Calculated properties

Task: estimate the r2SCAN+rVV10 result for Li2Sn3Br8 [C2/m, #12].
Answer: enthalpy of formation -1.05 eV/atom

Q: What does DFT (r2SCAN) give for Pd6GaAl5 [Immm]?
A: The per-atom electron population of the occupied Al(3p) states is 2.2 and the centre of gravity of the occupied Al 3p states with respect to the Fermi energy is -4.37 eV.

Q: What does DFT (r2SCAN) give for YbPdTl [P-62m, #189]?
A: The imaginary part of the dielectric constant due to interband transitions at 3 eV is 9.5 and the imaginary part of the dielectric constant due to interband transitions at 5 eV is 5.1.

Q: What does r2SCAN+U give for triuranium octoxide (U3O8) [Ama2, #40]?
A: The avg. Bader vol. (U) is 14.9 Å³ and the avg. Bader vol. (O) is 15.4 Å³.

Q: What does DFT (r2SCAN) give for Ti2MnNiPt2Ga2 [P-4m2, #115]?
A: The enthalpy of formation is -0.67 eV/atom.

Task: estimate the r2SCAN+rVV10 result for C3H5AgOS2 [P21/c, #14].
Answer: per-atom electron population of the occupied O(2p) states 4.0, occupied O 2p band centre relative to the VBM -5.81 eV, per-atom electron population of the occupied S(3p) states 4.3 and occupied S 3p band centre relative to the VBM -2.84 eV

Q: What does hybrid DFT (HSE06) give for RbBiCr4O14 [P21/c]?
A: The calculated Eg (direct) is 3.46 eV, the calculated electronic band gap Eg with SOC included is 3.33 eV and the calculated Eg^dir (with SOC) is 3.36 eV.

Task: estimate the DFT (r2SCAN) result for SrLaPdPt [Amm2, #38].
Answer: bulk modulus B 57 GPa